{"formula": "(110) cubic LiF surface", "sg": "#225", "case": "slab thickness 15.5 Å, stepped cleavage surface, lateral cell dimensions 3.99 × 5.64 Å, Li at depth 0.10 Å from the uppermost atom", "xc": "r²SCAN", "Bader effective charge Q [e]": 0.92, "nearest Li–F separation [Å]": 1.868}
{"formula": "PtAl2", "sg": "Fm-3m", "case": "(100) surface, fluorite-type structure, 17.7 Å slab, with a stepped cut in a cell of 4.17 × 8.34 Å, on one of the slab's two faces, for the Pt atom 0.43 Å below the outermost atom", "xc": "r²SCAN", "Bader effective charge Q [e]": -2.56, "nearest Pt–Al separation [Å]": 2.4}
{"formula": "(100) cubic AlIr surface", "sg": "#221", "case": "slab thickness 17.9 Å, stepped cleavage surface, lateral cell dimensions 4.23 × 4.23 Å, Ir at depth 1.29 Å from the uppermost atom", "xc": "r²SCAN", "Bader effective charge Q [e]": -2.09, "nearest Ir–Al separation [Å]": 2.477}
{"formula": "PbTe", "sg": "Fm-3m", "case": "(110) surface, 16.2 Å slab, with a stepped cut in a cell of 6.54 × 9.24 Å, for the outermost Te atom", "xc": "r²SCAN", "Bader effective charge Q [e]": -0.74, "nearest Te–Pb separation [Å]": 3.07}
{"formula": "(311) cubic Si surface", "sg": "#227", "case": "step-cut slab, t = 18.0 Å, 2D cell parameters 7.69 Å, 13.33 Å and 73°, on one side, Si at 1.10 Å inward of the atom nearest the vacuum", "xc": "r²SCAN", "Bader effective charge Q [e]": 0.26, "closest Si–Si separation [Å]": 2.375}
{"formula": "(111) cubic NaCl surface", "sg": "#225", "case": "16.2 Å slab with stepped termination, surface cell a = 7.92 Å, b = 7.92 Å, γ = 60°, one of its two surfaces, outermost Cl site", "xc": "r²SCAN", "remark": "may depend on the slab's thickness", "Bader effective charge Q [e]": -0.88, "nearest Cl–Na separation [Å]": 2.641}
{"formula": "WC", "sg": "P-6m2", "case": "(0001) surface, WC-type structure, 17.0 Å slab, with a stepped cut in a cell of 5.82 × 5.82 Å at 60°, on one of the slab's two faces, for the W atom 1.28 Å below the outermost atom", "xc": "r²SCAN", "Bader effective charge Q [e]": 1.11, "nearest W–C separation [Å]": 2.121}
{"formula": "(110) cubic C surface", "sg": "#227", "case": "step-cut slab, t = 18.9 Å, 2D cell 2.52 × 7.12 Å, C atom nearest the vacuum", "xc": "r²SCAN", "Bader effective charge Q [e]": 0.00, "closest C–C separation [Å]": 1.441, "local magnetic moment [μB]": 0.00}
{"formula": "RuAl", "sg": "Pm-3m", "case": "(111) surface, 15.5 Å slab, with a stepped cut in a cell of 4.22 × 7.30 Å, for the outermost Ru atom", "xc": "r²SCAN", "remark": "r2SCAN probably overstates the clean faces' magnetism", "Bader effective charge Q [e]": -1.02, "nearest Ru–Al separation [Å]": 2.457, "local magnetic moment [μB]": 1.48}
{"formula": "TiN", "sg": "Fm-3m", "case": "(111) surface, 17.1 Å slab, with a stepped cut in a cell of 5.98 × 5.98 Å at 60°, on one of the slab's two faces, for the Ti atom 1.09 Å below the outermost atom", "xc": "r²SCAN", "remark": "r2SCAN probably overstates the clean faces' magnetism", "Bader effective charge Q [e]": 1.65, "nearest Ti–N separation [Å]": 1.938}